DFT results

[DFT-r2SCAN] magnesium iron chromium oxide (MgFe3Cr8O16) (P-4m2), (103) face (remark: may be polar): specific surface energy = 1.67 J/m^2
[r²SCAN+rVV10] Sn8Zn7CuAg16Te8S24 (Cm), (010) face: specific surface energy = 0.56 J/m^2